{"compound": "diamond cubic Si", "space_group": "Fd-3m", "system": "Al on Si's site next to N on Si's site, charge -1, spin 1/2, about Cs symmetry, nucleus: Si with 4 Si at 2.35 to 2.36 Å, 3.77 Å from the atom with the most spin", "method": "r²SCAN on HSE06 geometries", "remark": "the isotropic part lacks core polarization", "²⁹Si a_iso [MHz]": -32.4, "anisotropic HF interaction constant b for ²⁹Si (defined by A∥ = a + 2b) [MHz]": -3.47}